DFT results

formula  system  method  remark  result
B in place of Ge at the interface of Al(001) on Ge(001)  1.55×10¹⁴ per cm²  r2SCAN  an idealized interface; this method failed its lab check  E(Ge site, interior of Ge) − E(main interface site) 0.35 eV; E(Ge site, 6th atomic layer of Ge) − E(main interface site) 0.21 eV; dopant energy on the Ge lattice site in the third Ge atomic layer from the interface, relative to the primary interface site 0.00 eV; substitutional impurity energy in the second atomic plane of germanium, referenced to the principal interface site 0.26 eV; relative energy E_rel on a lattice site in the 1st atomic plane of Ge (main interface site taken as zero) 0.29 eV; energy change on moving from the main interface site to an interstitial site in the bulk of aluminum 0.66 eV
Er3Si5(11-21)/Si(001) interface with B substituted for Si  1.69×10¹⁴ per cm²  r2SCAN  another sort of site lies lower; a lone dopant may differ; an idealized interface; this method failed its lab check  energy at an interstitial site in the interface with respect to the main interfacial site 0.08 eV; energy of the impurity replacing Si in the third atomic layer of Er3Si5 with respect to the main interface site 0.00 eV; relative energy of an interstitial in the bulk of Er3Si5 (main interface site as zero) -0.30 eV; energy difference ΔE (Si site in the bulk-like region of Er3Si5 minus main interfacial site) 0.01 eV
S in place of Ge or Si at the interface of NiSi0.5Ge0.5(010) on Si0.5Ge0.5(001)  1.62×10¹⁴ per cm²  r2SCAN  a lone dopant may differ; an idealized interface; this method failed its lab check  ΔE vs. main interface site (Si site, NiSi0.5Ge0.5 atomic layer 1) 0.12 eV; energy for Si-site substitution in the second NiSi0.5Ge0.5 atomic layer with respect to the main interfacial site 0.44 eV; energy for Ge-site substitution in the second NiSi0.5Ge0.5 atomic layer with respect to the main interfacial site 0.00 eV; energy difference ΔE (Ge site in the bulk-like region of NiSi0.5Ge0.5 minus main interfacial site) 0.66 eV
Cu as an interstitial at the interface of Si0.5Ge0.5 on Si(111)  1.95×10¹⁴ per cm²  HSE06  another sort of site lies lower; the alloy is an ordered stand-in  energy change on moving from the main interface site to an interstitial site in the bulk of silicon 0.00 eV; energy at an interstitial site in the interface with respect to the main interfacial site 0.00 eV; relative energy of an interstitial in the bulk of Si0.5Ge0.5 (main interface site as zero) 0.20 eV